Calculated properties

* Sc₆Fe₂Co (Immm): DFT-r2SCAN density of states at the Fermi level 0.75 per eV per atom
* Sc₄NiCu₂Zn (R3̄m): DFT-r2SCAN ε″ (interband, 3 eV) 9.1, ε″ (interband, 5 eV) 8.2
* VFeNiIr (Pmmm): DFT-r2SCAN logarithmic volume derivative of the magnetic moment 1.74, bulk modulus 219 GPa
* Cs₂TlIrCl₆ (Fm3̄m): r2SCAN+rVV10 average Bader charge of Cs 0.88 e, average Bader charge of Tl 0.79 e, average Bader charge of Ir 1.03 e, average Bader charge of Cl -0.60 e